Calculated properties

Task: estimate the HISS result for near-interface oxygen vacancy in a-Al₂O₃/a-SiO₂ (0.5 Å into the amorphous Al2O3 from interface 2, at a site bonded to 3 Al) (remark: one site in one model; includes a wider rearrangement of the stack; not converged with the cell's size; a lower structure may be missing; the same calculation in HSE06 missed its lab check).
Answer: ε(+2/0) − E_VBM, a-Al₂O₃ 4.11 eV